Calculated properties

crystal  symmetry  case  method  remark  result
gas-phase dissociative ionization e⁻ + RhCp(PF3) → Rh(PF3) + Cp⁺ + 2 e⁻  -  -  ωB97M-V//ωB97X-D3(BJ)  not checked against measurements; a ground state's spin is unsure  0 K thermochemical threshold energy 11.10 eV
slab model of the monoclinic HfO2 (-111) surface (P21/c, free-standing, 6 cation layers)  -  bare, doped with 1 Ta for Hf and 1 N for O per 44 Å² cell, dopants in the outermost cation layer  one-shot HSE06 on r2SCAN+rVV10 orbitals and geometries  not checked against measurements; the k-mesh can miss a band edge  IP (surface near the dopants) 7.32 eV; E_vac − E_VBM at the far surface 7.60 eV; electron affinity (EA) at the face closest to the dopants 2.14 eV; EA (far face) 2.42 eV; calculated bandgap (counting any surface states) 5.18 eV
amorphous InGaZnO4 of low density (5.53 g/cm³)  -  O atom (of a hydroxyl; neighbours In at 2.10 Å (which has 5 O), In at 2.10 Å (6 O); H at 0.990 Å; 0.99 Å from the defect) at interstitial H (charge +1; as a hydroxyl; nearest metals Ga at 2.5 Å, In at 2.7 Å, In at 2.7 Å, In at 2.8 Å and Zn at 3.1 Å), 1 eV broadening, energy scale calibrated to ZnO's measured peak  r2SCAN with half a core hole  such values missed their lab check; a learned potential made the glass  O K-edge absorption onset at a cross section of 0.25 Mb 533.01 eV; spectral centroid E_c of the oxygen K-edge absorption in the range 528 to 548 eV 540.15 eV; oxygen K-edge absorption peak energy (1st of 2 peaks) 534.5 eV; absorption peak position E_peak at the O K edge (peak 2 of 2) 540.3 eV
H2O(ads) on clean Ru(10-10)  -  coverage 1.09 per nm², intact  r2SCAN+rVV10  -  minimum O-Ru distance between adsorbate O and surface Ru 2.25 Å; largest Δd(O-H) on adsorption 0.007 Å
fcc Cu symmetric tilt Σ5 (210)/[001] GB with S solute  -  one solute atom per 0.86 nm²  RPBE  the same calculation in r2SCAN missed its lab check  segregation energy at the most stable site, relative to a substitutional site in bulk Cu (negative = favorable segregation) -0.97 eV
the aqueous conversion of [Cu(C6H6O7)(H2O)3] (octahedral, doublet, ligand bound by 1 alcohol OH and 2 carboxyl O, protonated at carboxyl O and coordinated alcohol O) to [Cu(C6H6O7)(H2O)2] (square pyramidal, doublet, ligand bound by 1 alcohol O and 2 carboxyl O, protonated at carboxyl O ×2)  -  balanced by liquid water; ligand, in any protonation state: citrate  ωB97M-V/SMD//B3LYP-D4 with no outer waters  not checked against measurements  standard ΔG at 25 °C 6.6 kJ mol⁻¹
SiO2 on Si0.5Ge0.5(001) strained to Si  -  Si dangling bond (backed by two Si and one Ge, a centre of the Pb family) near the interface, 0.9 Å into the Si0.5Ge0.5 from interface 1  DFT-HSE06  one site in one model  total spin magnetisation in charge state -1 0.00 Bohr magnetons; length of the shortest bond formed by the Si atom, with Si, in the -1 charge state 2.309 Å; IAO partial charge on Si (charge state -1) -0.28 e
the reaction Rh(EtCp)(cod)(g) + 39/2 H2(g) → Rh(s) + 15 CH4(g)  -  cod: 1,5-cyclooctadiene  optB88-vdW//rev-vdW-DF2  this method missed its lab check, putting depositions too far uphill  electronic contribution to the reaction energy -14.99 eV; ΔG at 200 °C with each gas at 1 bar -10.25 eV; ΔG at 300 °C with each gas at 1 bar -9.84 eV; ΔG at 400 °C with each gas at 1 bar -9.35 eV
H-adsorbed Si(111) (θ = 11.7 H/nm², clean starting surface: 2×2 with adatoms and rest atoms)  -  1.53 nm² cell  rev-vdW-DF2//r2SCAN+rVV10  a rebuilt layer, which a real surface needn't reach; r2SCAN+rVV10 missed its lab check on level shifts  change in the vacuum level from the unmodified surface, with potentials aligned deep in the slab -0.18 eV
H⁺ release from [Pb(C3H4N2)(H2O)5]²⁺ yielding [Pb(C3H4N2)(OH)(H2O)2]⁺ + 2 H2O in water  -  ligand, in any protonation state: pyrazole  ωB97M-V/SMD//B3LYP-D4 with 12 explicit outer waters  this method missed its lab check; the method's mean absolute error on like measurements is 1.6 log units  −log₁₀ K_a (T = 25 °C) 8.0; standard Gibbs free energy change for the reaction at 25 °C 45.6 kJ mol⁻¹
orthorhombic antipolar Hf0.5Zr0.5O2 (space group No. 61, Pbca) containing gallium on 6.25% of its cation sites and charge-balancing oxygen vacancies on 1.56% of its O sites  -  clamped to the polar phase's (111) plane at -2% biaxial strain, in its own lowest orientation, one quasi-random Hf15Zr15Ga2O63 cell  r2SCAN+rVV10  not checked against measurements  shortest axis of the pseudocubic unit cell 4.965 Å; b_pc (a_pc ≤ b_pc ≤ c_pc) 5.030 Å; max(a_pc, b_pc, c_pc) 5.188 Å
hexagonal wurtzite GaN(0001) slab between the N-terminated (111) surfaces of two TaN electrodes shorted together  -  8 cation planes thick, rock-salt TaN strained to fit the film, abrupt single-domain model  r2SCAN+rVV10  the same calculation in HSE06 missed its lab check; an electrode reconstructed; in GaN, electron barriers came out too high and hole barriers too low  conduction-band offset from the electrode Fermi level (P away from the interface) 1.16 eV; Φ_n (P pointing toward the interface) 0.84 eV; p-type SBH (polarization away from the interface) 1.17 eV; p-type SBH (polarization into the interface) 1.49 eV
gas-phase dissociative ionization e⁻ + BMe2(OH) → BMe(OH) + CH3⁺ + 2 e⁻  -  -  ωB97M-V//ωB97X-D3(BJ)  not checked against measurements  0 K thermochemical threshold energy 14.21 eV
In dangling bond with two As and one O back bonds near the interface between HfO2 and In-terminated InAs(001)  -  0.3 Å into the InAs from interface 1, the upper cation-terminated (001) face of InAs against HfO2, total charge 0, reaction: In• + HF → In-F + H  r2SCAN+rVV10 + transition-state theory with a kT/h prefactor  one path at one site in one model; the released atom ends up bonded, not free; not checked against measurements  log10 of the forward rate constant (s⁻¹) from the ZPE-corrected barrier at 125 °C 9.5; log10 of the forward rate constant (s⁻¹) from the ZPE-corrected barrier at 400 °C 11.1; base-10 logarithm of the reverse rate constant (s⁻¹) including zero-point energy at 125 °C 4.0; base-10 logarithm of the reverse rate constant (s⁻¹) including zero-point energy at 400 °C 7.9
I⁻ formation from gas-phase InI by electron attachment with loss of atomic In  -  -  CCSD(T)//ωB97X-D3(BJ)  not checked against measurements  0 K thermochemical threshold energy 0.20 eV
NW  Pm-3m, No. 221  Mn_W defect, rich limits set by the pure elements or spontaneous vacancies, ignoring other compounds  DFT-r2SCAN  not checked against measurements  heat of solution of bulk manganese at the W-rich limit 0.92 eV; heat of solution of bulk manganese at the N-rich limit -0.04 eV
L12 ScGa3  Pm-3m  (111) top surface, current in that plane and perpendicular to [10-1], single crystal with fully diffuse surfaces  r2SCAN + a Boltzmann size-effect model  not checked against measurements; its bulk resistivity comes from a calculation that missed its lab check  295 K resistivity of a square nanowire, 5 nm × 5 nm cross-section 30.9 μΩ·cm; 295 K resistivity of a square nanowire, 10 nm × 10 nm cross-section 21.5 μΩ·cm; 295 K resistivity of a square nanowire, 20 nm × 20 nm cross-section 16.8 μΩ·cm
clean Al(111) surface  -  reacted O2 (split into 2 × O (on Al)), coverage 0.91 per nm²  r2SCAN on r2SCAN+rVV10 geometries  other products may be lower  post-adsorption work function φ 4.04 eV
amorphous SiO2 after drying, with 1.4 free OH/nm² and exposed, strained Si centers  -  S atom (bonded to 3 O and C) of intact adsorbed MeSO3H, coverage 0.69 per nm²  PBEsol ΔSCF on r2SCAN+rVV10 geometries  not checked against measurements; one small patch, and a learned potential made the glass; the surface is metastable, as it has a lower form; at best metastable, as a reacted form is lower  S 2p3/2 XPS chemical shift vs. gas-phase CH3SO3H (S bonded to 3 O and C) 0.80 eV
RuAl (CsCl-type) Σ7(321)[-111] STGB with Cl substituted for Al  -  1.0 solute atoms per nm²  LAK + Landauer transport  the same calculation in r2SCAN missed its lab check on pure metals' clean boundaries; may not be converged  solute contribution to the specific grain boundary resistance 0.15 fΩ m²; specific resistance 1.33 fΩ m²; R̄ 64.5 %; area-normalised Landauer conductance, G/A 0.4840 ×10¹⁵ S/m²
neutral Kr atom interacting with a neutral Os atom in vacuum  -  lowest electronic state found, relative to the separate atoms  scalar-relativistic LDA  not checked against measurements  V(r = 0.35 Å) 9290.9 eV; V(r = 0.4 Å) 6377.2 eV; V(r = 0.45 Å) 4497.1 eV; V(r = 0.5 Å) 3202.4 eV; V(r = 0.6 Å) 1678.8 eV; V(r = 0.7 Å) 951.1 eV
perovskite CaTiO3  -  (001) film at -3% biaxial strain, space group Pm, pseudocubic axes a ≤ b  DFT (LDA)  not checked against measurements  a 3.654 Å; unit cell parameter b 3.654 Å; c lattice parameter 3.885 Å; unit-cell volume per formula unit (V/Z) 51.85 Å3; mean octahedron–anion–octahedron bond angle 151.4 deg; max(abs(α − 90°), abs(β − 90°), abs(γ − 90°)) 1.1 deg
neutral C atom interacting with a neutral Cd atom in vacuum  -  lowest electronic state found, relative to the separate atoms  scalar-relativistic CCSD(T)  not checked against measurements  V(r = 0.45 Å) 822.1 eV; V(r = 0.5 Å) 616.9 eV; V(r = 0.6 Å) 346.8 eV; V(r = 0.7 Å) 197.6 eV; V(r = 0.8 Å) 116.7 eV; V(r = 0.9 Å) 71.69 eV
hafnium monovacancy on the mixed hafnium–silicon termination of FeB-type HfSi(001)  -  ideal cut, lowest-energy termination  DFT-r2SCAN  this method missed its lab check on pure metals' adatoms; a lower path may exist; uses lower magnetic states in which it wasn't relaxed; this ideal face wouldn't be stable in equilibrium  migration barrier across [010] 3.64 eV; activation energy for diffusion perpendicular to [010] (formation + migration), stoichiometric crystal at 300 °C 4.35 eV